Formula & Space group & Functional & Shear modulus [GPa] & Young modulus [GPa] & Poisson ratio & ρ [g/cm³] & Hydrostatic bulk modulus [GPa] & Universal anisotropic index \\
\hline
Al$_4$Ag$_4$Sr & I4/m, #87 & r2SCAN & 29.5 & 77.8 & 0.32 & 5.52 & 72.0 & 5.0 \\
W2Zn9Ga3 & P-3m1 & r2SCAN & 61.4 & 157 & 0.28 & 8.76 & 121 & 0.16 \\